## InAl<sub>4</sub>Sb<sub>5</sub> (Imm2, #44), biaxially strained by +1.5% in the (001) plane
HSE results
calculated band gap: 1.5 eV

## Rh<sub>5</sub>Cd (P4/mmm, #123), ε_[110] = -1.2%, uniaxial
r²SCAN results
density of states within about 0.2 eV of the Fermi level: 1.250 states/eV per atom
energy relative to the unstrained cell: 1.641 meV/atom
uniaxial stress, positive in tension: -2.977 GPa

## Mg2Rh4GaSi (P4/mmm)
MACE-MPA-0 (machine-learned potential) results
elastic constant C44: 80.62 GPa
Poisson's ratio (Hill average): 0.297
longitudinal speed of sound in a polycrystal: 5.759 km/s
transverse speed of sound in a polycrystal: 3.093 km/s
elastic Debye temperature: 426.9 K

## Cs<sub>4</sub>H<sub>4</sub>SeS<sub>3</sub> (Cm, #8)
r2SCAN+D3(BJ)-ATM results
mean electronic relative permittivity: 2.727
long-wavelength refractive index (mean over directions): 1.651

## Ti<sub>3</sub>N<sub>4</sub> (Pnma, #62)
optB88-vdW results
remark: doubtful: it includes the strain energy of another functional's geometry
formation energy: -1.6 eV/atom

## 4H-SnS<sub>2</sub>
rev-vdW-DF2 results
formation energy: -0.5 eV/atom
observed: SnS2 (berndtite, P-3m1): formation enthalpy = -36.7 kcal/mol

## Fe<sub>5</sub>Sn (Cmmm, #65)
TM results
density of states within about 0.2 eV of the Fermi level: 0.732 states/eV per atom
spin polarisation near the Fermi level: -39.14 %
largest spin moment on one atom: 2.604 μB

## Nb3Ru (C2/m)
HSE results
density of states within about 0.4 eV of the Fermi level: 0.466 states/eV per atom